Calculated properties

According to r²SCAN, from the optical spectrum, SrTl3 in I4/mmm has an intraband plasma energy ħω_p of 5.61 eV.

At the r²SCAN level, RbSbCl2F2 in P21/m shows a net magnetization of 0.00 Bohr magnetons per atom.

At the r²SCAN+rVV10 level, AgCrTiS4 in P2/m shows a CBM effective mass of 0.46 m_e.

At the HSE level, Tl6TeS2 in P31m shows a computed minimum direct energy gap of 1.44 eV and a computed band-gap energy (incl. SOC) of 1.07 eV.

According to crystal optics for second-harmonic generation (r²SCAN+rVV10's bands, shifted to HSE06's gap), Pb2(NO3)F3 in Cm (wavelength: 1064) has a spatial walk-off in the optimum phase-matching direction for SHG of 1064 nm light of 3.2 °, an optical birefringence at 1064 nm of 0.116 and a shortest phase-matching SHG output wavelength of 274 nm.

At the HSE06+D3 level, CaI2 in P-3m1 shows a net magnetization of 0.00 Bohr magnetons per atom.

At the the Bethe-Salpeter equation (on r²SCAN's bands) level, K3B6O10Cl in R3m (gap: G0W0) shows a Bethe-Salpeter binding energy E_b of the first singlet exciton of 1.485 eV, an energy separation from S_1 to the first bright excitonic state of 0.000 meV, a splitting between the lowest singlet and the first non-dark singlet of 0.000 meV, a total oscillator strength of the lowest bright exciton of 0.77 per nm³, a first bright exciton's oscillator strength in its most strongly absorbed polarisation of 2.3 per nm³ and an E(S_1) − E(T_1) of 280.7 meV.

According to r²SCAN+rVV10, CsBa2Br4Cl in I4/mcm has a formation energy from the elements of -2.49 eV per atom.

At the r²SCAN level, NaB5C in P4mm (remark: without LO-TO splitting) shows a top zone-centre optical mode of 1359 cm⁻¹.

At the r²SCAN, from the optical spectrum level, LuPtGe in Pnma shows an intraband plasma energy ħω_p of 4.26 eV.

At the r²SCAN+rVV10 level, Sr2OBr2 in Ibam shows a CBM effective mass of 0.37 m_e.

According to r²SCAN, CaCu2H4 in P4/mmm has a mass per unit volume of 3.50 g/cm^3, an atomization energy per atom of 2.86 eV per atom and an electronic density of states at the Fermi level N(E_F) of 0.067 per eV per atom.

According to r²SCAN+U, Ni3UO6 in R3 has a maximum magnetic moment on an individual atom of 1.69 Bohr magnetons, a spontaneous magnetization of 0.21 T and an energy change from FM to the most stable non-FM ordering of -9 meV per magnetic atom.

At the HSE level, MgB2O4 in P21 shows a computed VBM–CBM gap of 7.90 eV.

At the GGA-PBEsol level, PdAl2 in Fm-3m shows an electron-phonon resistivity at 300 K along the direction of highest conductivity of 6.16 μΩ-cm, a resistivity anisotropy ρ_max/ρ_min of 1.00, a ρ_ph(77 K) from Ziman's resistivity formula of 0.88 μΩ-cm, a temperature coefficient of resistivity (TCR) due to electron-phonon scattering at 300 K of 0.37 % per K, a Drude scattering time τ at 300 K of 11.3 fs and a ħω_p (PBEsol) of 8.37 eV.

According to r²SCAN, RbLaO2 in R-3m has an electronic dielectric permittivity ε_el (r2SCAN meta-GGA) of 3.53.

According to r²SCAN, ScMgRuAg2 in I4mm has a V/N of 17.2 Å³/atom.

According to r²SCAN, Ba2H3I in P-3m1 has a V/N of 23.8 Å³/atom.

According to r²SCAN, KCu4Te5 in Immm has a V/N of 27.6 Å³/atom.

At the r²SCAN+rVV10 level, RbNaSe2 in P63/mmc shows a V/N of 32.3 Å³/atom.

According to r²SCAN, CaTc2Si2 in I4/mmm has a logarithmic average phonon frequency ω_log in r2SCAN of 12.5 meV, a defect-free London length λ_L with the r2SCAN functional of 64 nm, a ξ_0 (clean limit, r2SCAN) of 37 nm, a Fermi-surface variation of the superconducting energy gap Δ calculated with r2SCAN of 70 % and a r2SCAN-calculated λ × mean-squared phonon energy of 260 meV².

According to GGA-PBEsol, PtCuAl4 in P4/mmm has a logarithmic average phonon frequency ω_log of 19.9 meV and a λ⟨ω²⟩ of 238 meV².

At the r²SCAN level, Nd2InGe2 in P4/mbm shows a formation energy from the elements of -0.85 eV per atom.

According to r²SCAN+rVV10, CuS in R-3m has a plasma frequency maximized over polarization directions of 4.75 eV and a plasma frequency spread Δω_p (max − min) of 3.07 eV.

According to r²SCAN, NiPt2Zn3Sn3 in I-4m2 has an α_sol (flat surface) of 26 %, a localized surface plasmon resonance quality factor −ε_1/ε_2 at 633 nm of 1.29, a power reflection coefficient at 633 nm of 70 %, a visible light transmittance of a film 10 nm thick of 45 %, a difference in reflectivity between polarization directions at a wavelength of 633 nm of 1 points and an average interband ε_2 from 800 to 2500 nm of 26.1.

According to r²SCAN, Mg2Cd in Pnma has a mass per unit volume of 4.19 g/cm^3, a ΔE vs. competing phases of 12 meV per atom, an atomization energy per atom of 1.58 eV per atom and an electronic density of states at the Fermi level N(E_F) of 0.30 per eV per atom.

According to r²SCAN, BaIr2H7 in Cmmm has a logarithmic average phonon frequency ω_log in r2SCAN of 59.4 meV, a defect-free London length λ_L with the r2SCAN functional of 48 nm, a ξ_0 (clean limit, r2SCAN) of 747 nm, a Fermi-surface variation of the superconducting energy gap Δ calculated with r2SCAN of 139 % and a r2SCAN-calculated λ × mean-squared phonon energy of 3172 meV².

According to r²SCAN, PdTi3S6 in P31m has a formation energy from the elements of -1.34 eV per atom.

At the Boltzmann transport with scattering in proportion to the density of states (r²SCAN's bands fitted to HSE06's, with spin-orbit coupling) level, Li4SrSb2 in P63/mmc (temperature: 600, bands: hse06, doping: 20) shows a thermoelectric power for 10²⁰ electrons/cm³ at 600 K assuming a relaxation time inversely proportional to the density of states of -221 μV K⁻¹ and a Seebeck coefficient at 600 K and a hole concentration of 10²⁰ cm⁻³ (scattering rate proportional to the DOS) of 60 μV K⁻¹.

According to r²SCAN, Tl4BSe3Br in R3m has a V/N of 31.3 Å³/atom.

According to a learned potential, on a structure that the potential relaxed and DFT didn't, Mg2InB3 in P-3m1 has a mean atomic volume of the structure optimised with a machine-learned potential and not with DFT of 12.64 Å³/atom, an energy of formation ΔE_f from a machine-learned interatomic potential at the geometry optimized with that potential rather than DFT of -0.120 eV per atom and a machine-learned force field energy above the hull of competing phases (MLFF-optimised geometry, not optimised by DFT) of 28 meV per atom.

According to r²SCAN, Ba2CuWO6 in I4/mmm has a maximum magnetic moment on an individual atom of 0.68 Bohr magnetons, a spontaneous magnetization of 0.00 T and an energy change from FM to the most stable non-FM ordering of -33 meV per magnetic atom.